At the r²SCAN level, a Ca₂InPd(110) slab (P4/mmm, tetragonal) (slab thickness = 9.9 Å) shows a surface energy σ of 0.69 J/m².